DFT results

| formula | symmetry | functional | K<sub>0</sub> [GPa] |
|---|---|---|---|
| W<sub>2</sub>RuCo | P4/mmm, tetragonal | PET-OMat-S (machine-learned potential) | 279 |